Simulation summary

RhCp(CO)2 adsorbed on Rh(111) precovered with 10.2 O per nm², simulation cell of 1.57 nm² in the surface plane
functional: r2SCAN+rVV10//rev-vdW-DF2
remark: the same calculation in rev-vdW-DF2 missed its lab check on clean surfaces; it may split as it lands; the slab's lower magnetic state isn't used
change in adsorption energy relative to the clean surface (positive = weaker binding): 0.65 eV

MoZrGe in Pnma, orthorhombic, DFT-r2SCAN optimised structure, b$_0$ < a$_0$ < c$_0$
functional: r2SCAN + SOC
resistivity–mean free path product for transport along a, constant-λ approximation: 19.4 ×10⁻¹⁶ Ω m²
ρ₀λ product along b (constant mean free path approximation): 30.7 ×10⁻¹⁶ Ω m²
ρ₀λ product along c (constant mean free path approximation): 22.3 ×10⁻¹⁶ Ω m²
ρ·λ (constant-MFP model, with ρ taken as 3/Tr σ): 23.3 ×10⁻¹⁶ Ω m²

MoAl$_5$ in R-3c, rhombohedral, 0.2 at.% Mo-rich
functional: r2SCAN + transition-state theory with r2SCAN vibrations
remark: this method missed its lab check on diffusion in compounds; a lower path may exist
activation energy for net-transport (non-tracer) diffusion of Al along the c axis at 300 °C: 1.29 eV
lg D of Al parallel to c at 100 °C, mass-transport diffusivity rather than tracer diffusivity, D in cm² s⁻¹: -19.8
lg D of Al parallel to c at 300 °C, mass-transport diffusivity rather than tracer diffusivity, D in cm² s⁻¹: -13.7
lg D of Al parallel to c at 400 °C, mass-transport diffusivity rather than tracer diffusivity, D in cm² s⁻¹: -12.0
pre-exponential factor of the net-transport (non-tracer) diffusion coefficient of Al along the c axis: 0.004 cm²/s
activation volume of the non-tracer, net-transport diffusivity of Al in the [001] direction: 0.89 atomic volumes

the gas-phase dissociative ionization e⁻ + InCl2(NC4H8) → InCl2⁺ + NC4H8 + 2 e⁻, ligand: pyrrolidino
functional: ωB97M-V//ωB97X-D3(BJ)
remark: not checked against measurements
thermochemical reaction threshold ΔE(0 K): 10.41 eV

surface-bound SiCl$_2$ on (210)-oriented TiSi (silicon termination, axial lengths b < c < a)
functional: optB88-vdW//rev-vdW-DF2
remark: the same calculation in rev-vdW-DF2 missed its lab check
E$_{ads}$ (negative if bound): -2.42 eV
formation energy (gas-phase references: HCl, SiH$_4$, H$_2$): -2.67 eV

Pca2₁ Hf$_{0.5}$Zr$_{0.5}$O$_2$ with 6.25% Ce on the cation sites, σ = 0, one Hf$_{15}$Zr$_{15}$Ce$_2$O$_{64}$ SQS supercell, coherent polarization reversal with polar/spacer layer exchange
functional: r²SCAN
remark: not checked against measurements; another path to the same state is lower
energy barrier for polarization reversal: 62.7 meV per formula unit

Cu$_2$O(100) with 5.6 bridging OH per 100 Å² (model for the native oxide on copper), reaction C6H6N* + H* → aniline at a full inhibitor layer of aniline (bound by aniline + OH* → C6H6N* + H2O; 4.2 per nm²), lateral cell area: 1.43 nm²
functional: r2SCAN+rVV10
partial charge of the reacting O atom at the transition state from Bader analysis: -1.14 e
partial charge of the reacting H atom at the transition state from Bader analysis: 0.55 e
partial charge of the reacting N atom at the transition state from Bader analysis: -1.20 e

AlNiLu in P-62m, hexagonal, cell and coordinates from the r²SCAN meta-GGA
functional: LAK + Boltzmann transport with a constant relaxation time
remark: the same calculation in r2SCAN missed its lab check on Hall coefficients for a constant mean free path; a component's sign depends on the scattering that is assumed; so anisotropic that a polycrystal's value can lie far from the mean
ordinary R$_H$ at 295 K (H ∥ a, low-field limit, negative if electron-like): 2.01 ×10⁻¹⁰ m³/C
ordinary Hall coefficient R$_0$ in the low-field limit (T = 295 K, H ∥ c, negative for electrons): 0.057 ×10⁻¹⁰ m³/C
direction-averaged initial slope dρ_H/dB of the ordinary Hall resistivity at 295 K (negative if electron-like): 1.36 ×10⁻¹⁰ m³/C

production of OH⁻ plus BH(OH) by dissociative attachment of a free electron to vapor-phase BH(OH)$_2$
functional: PBE0-D3(BJ)//ωB97X-D3(BJ)
remark: not checked against measurements
thermochemical reaction threshold ΔE(0 K): 4.63 eV

a Si dangling bond (backed by three O) near the interface of SiO2 on Si0.75Ge0.25(001) strained to Si, 3.6 Å into the amorphous SiO2 from interface 2, total charge 0, reaction: Si-F + H2O → Si-OH + HF
functional: r²SCAN
remark: one path at one site in one model; the products have a lower arrangement; only H's modes are counted; not checked against measurements
forward-barrier shift from zero-point motion with hydrogen: -0.143 eV
change in forward barrier height due to zero-point energy, deuterated: -0.101 eV
ZPVE correction to the reverse reaction barrier with H: -0.111 eV
ΔZPE of the reverse barrier with deuterium: -0.078 eV
zero-point energy of the products minus that of the reactants, with hydrogen: -0.032 eV
zero-point vibrational energy (ZPVE) correction to the energy of reaction, deuterium case: -0.023 eV

WI$_2$/W(110)
functional: rev-vdW-DF2
remark: a bond is so stretched that an adsorbate may be little more than its pieces; some starts fell apart, so it may be short-lived
shortest W(adsorbate)–W(surface) bond length: 2.43 angstrom
nearest-neighbour I_ads–W_surf distance: 2.82 angstrom

(0001) face of wurtzite-structure ZnO after hydroxylation, carrying 5.6 OH bridges per nm², O atom (in C2H5O; bonded to C, and to Zn of the surface; accepting 2 H bonds from O) of reacted EtOH (split into C2H5O (on Zn) and H (on O)), surface coverage 0.92 nm⁻²
functional: r2SCAN ΔSCF on r2SCAN+rVV10 geometries
remark: the slab has an unscreened polarization field; the slab's own field lowers the top's lines by roughly 0.2 eV against the substrate's; other products may be lower
O 1s XPS peak position on a binding-energy scale zeroed at the adsorbate-free surface's vacuum level and calibrated with one measured line: 533.98 eV
O 1s chemical shift referenced to the substrate's own O 1s line: 0.70 eV
O 1s XPS shift due to initial-state effects, measured from the substrate's own peak: -0.31 eV

an isolated pair of neutral P and Os atoms, lowest electronic state found, classical scattering by the repulsive part of the potential, by centre-of-mass energy
functional: scalar-relativistic MP2
remark: not checked against measurements
cross section for momentum transfer at an energy of 100 eV: 3.90 Å²
cross section for momentum transfer at an energy of 300 eV: 2.48 Å²

the reaction Ir(CH2CHCHCH2)Cp(g) + 2 HCHO(g) → Ir(s) + 9/2 C2H2(g) + 2 CO(g) + 3 H2(g)
functional: r2SCAN+rVV10//rev-vdW-DF2
remark: this method missed its lab check, putting depositions too far uphill
electronic energy of reaction: 10.36 eV
thermodynamic driving force as ΔG of reaction at 200 °C, each gas at 1 bar: 4.78 eV
thermodynamic driving force as ΔG of reaction at 300 °C, each gas at 1 bar: 3.80 eV
thermodynamic driving force as ΔG of reaction at 400 °C, each gas at 1 bar: 2.82 eV

ZrCl$_4$ on clean NiAl(110), associative (non-dissociative) adsorption at 1.08 nm⁻²
functional: rev-vdW-DF2
shortest interfacial Zr-Ni bond, adsorbate Zr to substrate Ni: 2.40 angstrom

β-Si$_3$N$_4$(0001), surface coverage 6.0 NH$_2$ nm⁻² and 6.0 NH nm⁻², reaction N-H* + AlCl3 → N-AlCl2* + HCl (first ligand exchange), 1.50 nm² slab cell
functional: ωB97M-V//r2SCAN+rVV10
remark: not checked against measurements
E$_{ads}$ before reaction (negative = bound): -2.37 eV
reaction energy from separated reactants to separated products: -0.64 eV
energy change from the separated reactants to the separated products, at the energetically preferred site found: -0.99 eV
ΔE$_{rxn}$ from the separated reactants to the adsorbed products, prior to desorption: -1.03 eV
desorption energy of the gaseous product: 0.40 eV

4H-SiC, Ca$_{\mathrm{Si}}$, k configuration on the Si sublattice, M(q = -1) = 1 μ_B, M(q = -2) = 0 μ_B
functional: r²SCAN
remark: such barriers missed their lab check, and real ones can be far lower
classical e⁻ capture barrier (CCD curve crossing, q$_{initial}$ = -1): 0.53 eV
Marcus barrier height for electron trapping at the defect with charge -1: 0.81 eV
Marcus-theory energy barrier to hole capture, initial charge -2: 0.70 eV

amorphous SiO2 with 4.1 OH per nm², reaction O-[C6H12BO2]* + MoO2Cl2 → O-MoOCl2(O[C6H12BO2])* at a full inhibitor layer of pinacolborane (bound by HBpin + H* → BC6H12O2* + H2; 2.8 per nm²), 1.45 nm² cell
functional: r2SCAN+rVV10
remark: an unconfirmed saddle; one patch of a glass that a learned potential made; the reference layer relaxed to a lower form; the slab has a lower form
shorter reacting B-O distance at the transition state: 1.49 angstrom
longer of the two reacting B-O distances at the TS: 1.83 angstrom
d$_{TS}$(Mo–O), reacting atoms: 2.10 angstrom

F-doped monolayer MoS$_2$, F substituting for S at 11.5 nm⁻², reaction S(surface) + HF(g) + 1/2 H2(g) → F(surface) + H2S(g), lateral cell area of 1.40 nm²
functional: rev-vdW-DF2//r2SCAN+rVV10
remark: not checked against measurements
mean differential reaction energy over the range from zero to this coverage: 1.58 eV
interval-averaged reaction energy (coverage from 8.6/nm² to the current coverage): 1.54 eV

clean (110) facet of Mo, H2O adsorbed on a full inhibitor layer of bis(dimethylamino)dimethylsilane (bound by SiMe2(NMe2)2 → SiC6H17N2* + ½ H2; 2.0 per nm²), cell footprint 1.54 nm², gas pressure set to 10 Pa
functional: transition-state theory on rev-vdW-DF2//r2SCAN+rVV10
remark: r2SCAN+rVV10 missed its lab check on layers' densities and losses; includes a rearrangement of the surface
log10(θ) at adsorption-desorption equilibrium for the intact molecule, 250 °C, reactions ignored: -10.9

lone tungsten atom on a free-standing one-layer 1T-HfSe$_2$ membrane with two Se vacancies, one in each face and as near each other as possible
functional: r2SCAN+rVV10
remark: this method missed its lab check; may not be converged; includes a lasting relaxation of the sheet; the empty opening is metastable
energy at the penetration transition state, referenced to the free atom: -4.13 eV
formation energy of the pass-through transition state, referenced to bulk W: 4.23 eV
energy change from an adatom on the pristine sheet to the transition state for crossing the sheet: -0.11 eV

Ge incorporated at one Ru lattice site in the surface plane of RuAl(110) with mixed Al–Ru termination
functional: r2SCAN+rVV10 on rescaled rev-vdW-DF2 geometries
remark: the same calculation in rev-vdW-DF2 missed its lab check on pure metals; the slab may have a lower magnetic state
substitution energy E$_{sub}$ (Ge on the Ru site, elemental solid reference states): -0.90 eV
segregation energy ΔE$_{seg}$ referenced to a like site 4.2 Å beneath the surface (negative values favour this site): -1.85 eV

WC-type NbN in P-6m2, r2SCAN structure
functional: LAK + Boltzmann transport with a constant relaxation time
remark: the same calculation in r2SCAN missed its lab check on Hall coefficients for a constant mean free path
ordinary R$_H$ at 295 K (H ∥ a, low-field limit, negative if electron-like): 228 ×10⁻¹⁰ m³/C
ordinary Hall coefficient R$_0$ in the low-field limit (T = 295 K, H ∥ c, negative for electrons): 171 ×10⁻¹⁰ m³/C
direction-averaged initial slope dρ_H/dB of the ordinary Hall resistivity at 295 K (negative if electron-like): 209 ×10⁻¹⁰ m³/C

gaseous Zn(allyl)Cl, name: (allyl)chlorozinc
functional: ωB97M-V without VV10//ωB97X-D3(BJ)
permanent electric dipole moment: 2.27 D

Ag_i in amorphous Na$_2$Si$_2$O$_5$, E$_F$ − E$_{VBM}$ = E$_g$/2
functional: r2SCAN+rVV10 on r2SCAN geometries
remark: not checked against measurements; a learned potential made the glass
lowest-energy charge state: 1 e

isolated Sc⁰–Ba⁰ atom pair, different orbitals for different spins, lowest state found
functional: scalar-relativistic r2SCAN
twice the total spin projection (2S_z) at 0.25 Å: 1
twice the total spin projection (2S_z) at 0.3 Å: 1
twice the total spin projection (2S_z) at 0.35 Å: 3
twice the total spin projection (2S_z) at 0.45 Å: 3
twice the total spin projection (2S_z) at 0.5 Å: 3
twice the total spin projection (2S_z) at 0.6 Å: 3

reaction Ni(iPr-dad)2* + O* → Ni(CH3CH(CH3)NCHCHNC(CH3)CH3)(iPr-dad)* + OH* on Ni(111), iPr-dad: 1,4-diisopropyl-1,4-diazabutadiene
functional: r2SCAN+rVV10//rev-vdW-DF2
remark: the same calculation in rev-vdW-DF2 missed its lab check; its magnetic state may differ from rev-vdW-DF2's; a lower minimum lies just before the saddle
activation barrier with respect to the separately adsorbed reactants: 0.14 eV

S replacing Co at the commensurate interface of B20 CoSi(001) with O-terminated α-quartz SiO$_2$(0001), solute coverage 1 atom per 1.54 nm², 8:7 coincidence cell, 0° rotation, SiO$_2$ strained 2.9% and 1.8%
functional: GGA-PBEsol
remark: not checked against measurements; an idealized interface, with no sites tried inside the SiO2; the partner has distorted; the host has moments that may be an artifact; the interface was relaxed in a higher electronic state; the solute relaxes over 1 Å off that site
impurity segregation energy at the most favourable site with respect to a substitutional lattice site in bulk CoSi (negative = exothermic): -5.53 eV

an O vacancy in amorphous In-Ga-Zn oxide (In:Ga:Zn = 2:1:2), 161-atom sample no. 1
functional: HSE06 (relaxed in HSE06)
remark: a learned potential made the glass; not checked against measurements; corrected for the glass's own relaxation
activation energy for long-range migration out of the deepest trap site, charge +2: 1.30 eV

Mg/Ta co-doped rocksalt AlN with 16.7% Mg and 8.33% Ta on the cation sites, zero stress, one Al$_{36}$Mg$_8$Ta$_4$N$_{48}$ special quasirandom structure (SQS)
functional: r2SCAN+rVV10
volume per cation site: 17.57 Å³

isolated Se⁰–Ag⁰ atom pair, lowest electronic state found, interaction energy divided by the bare nuclear Coulomb repulsion
functional: scalar-relativistic r2SCAN
remark: not checked against measurements
screening function φ(0.3 Å): 0.127
screening function φ(0.35 Å): 0.0996
screening function φ(0.4 Å): 0.0804
screening function φ(0.45 Å): 0.0643
screening function φ(0.5 Å): 0.0509
screening function φ(0.6 Å): 0.0334

rock salt Al0.67Sc0.33N with Be on 8.33% of the cation sites and O on 8.33% of the anion sites, stress-free, one quasi-random Al28Sc16Be4N44O4 cell
functional: r²SCAN
remark: the same calculation in r2SCAN+rVV10 missed its lab check
energy relative to the wurtzite phase: 150.9 meV per formula unit